DFT results

[SCAN+rVV10] Sn2Ge2STe3 in R3m, neutral tellurium-site vacancy (V_Te) (next to 6 Ge), pure-element reservoirs, 32-atom supercell (remark: doubtful: it includes the strain energy of another functional's geometry): ΔEf = 2.45 eV
[DFT (PBEsol)] GaNa2I3 in C2/m, tellurium on the iodine site (Te_I) (site 1 of 2), 1-in-15 replacement: total spin moment per cell = 1 μ_B, maximum local spin moment = 0.169 μ_B
[BEEF-vdW] RhNbP in Pnma: formation enthalpy = -0.89 eV atom⁻¹
[TASK] AgKC2 in P4/mmm, (110) slab, 12.0 Å thin film: ionization potential = 5.11 eV
[evGW0@r2SCAN] Al3B3N3SbP2 in P31m: theoretical band gap Eg = 1.67 eV
[r2SCAN+SOC] AlFe4Si3 in P4/mmm, indium on the aluminum site (In_Al), 1-in-4 replacement: substitution energy = 3.20 eV
[r2SCAN meta-GGA] Ni2RhNb in Pmmn, palladium on the rhodium site (Pd_Rh), 1-in-8 replacement: cell length a = 4.257 angstrom, b-axis lattice constant = 5.265 angstrom, unit cell dimension c = 4.614 angstrom, avg. dopant–NN distance (12 neighbors) = 2.653 angstrom, change in cell volume per atom = 0.283 %
[DFT (PBEsol)] W8Nb in I4/mmm, (100) slab, 9.5 Å thin film: work function φ = 4.43 eV
[HSEsol] FeGeOSe in Pca2_1 (remark: not the ground state): net magnetic moment μ = 1.00 μB/atom
[r2SCAN meta-GGA] Ni2PtF8 in C2/m, (100) surface, 9.2 Å film (remark: not the ground state): net magnetic moment μ = 0.36 μB/atom
[r2SCAN meta-GGA] Lu5Si3O in Fmmm: cell length a = 10.61 angstrom, b-axis lattice constant = 10.61 angstrom, unit cell dimension c = 13.01 angstrom
[r2SCAN+D3(BJ)] Hf3S2SeTe3 in P31m: cell length a = 6.614 angstrom, unit cell dimension c = 6.439 angstrom, density = 7.225 g cm⁻³, mean nearest-neighbour distance = 2.664 angstrom, average layer-to-layer distance = 6.439 angstrom
[GW (G0W0@r2SCAN)] ZnBa3N2O in P4/mmm, phosphorus on the nitrogen site (P_N), 1-in-8 replacement: theoretical widest DOS gap near the Fermi level EF = 1.086 eV, theoretical E_gap (HOMO-LUMO) = 1.086 eV
[MACE-MPA-0 (machine-learned potential)] K5RbAu2Br4 in C2: volume per atom = 38.5 Å^3/atom
[DFT (PBEsol)] MgCu2SiTe3S in Pc: formation enthalpy = -0.34 eV atom⁻¹
[r2SCAN meta-GGA] CuAgV2O6 in Immm: formation enthalpy = -1.81 eV atom⁻¹